* Cu₅Zr in P6/mmm, neutral vacancy on the Cu sublattice (VCu) (12-fold site), 36-atom supercell: WC DOS within ~0.4 eV of E_F 0.717 states/eV per atom
* Co₂RhSc₃Ge₃ in Amm2, (010) surface, 5.5 Å thick film: PET-OMat-S (machine-learned potential) surface formation energy 1.83 J m⁻²
* Ni₄PtFe₂Mn in Amm2: HSE06 hybrid DFT computed energy gap 0.00 eV
* wurtzite-derived MnGeN₂: PBEsol+DMFT largest paramagnetic-state d-shell local moment at long times 4.732 μ_B, largest instantaneous d-shell magnetic moment 4.761 μ_B
* AlGaIrCa in R3m, (11-20) surface, 8.5 Å thick film: BEEF-vdW (remark: doubtful: it includes the strain energy of another functional's geometry) surface formation energy 1.19 J m⁻²
* Mg₄Co in Pm-3m: PET-OMat-S (machine-learned potential) compression modulus 43 GPa
* MoTi₃C₄ in I4/mmm: r2SCAN meta-GGA volume 10.1 Å³ per atom
* Cu₂Ti in P6/mmm, (10-10) surface, 3.6 Å thick film: r2SCAN meta-GGA computed energy gap 0.00 eV